Hf₃Ni₃GaSi₂ (space group P6̄2m); DFT (r2SCAN); ΔHf: -0.77 eV/atom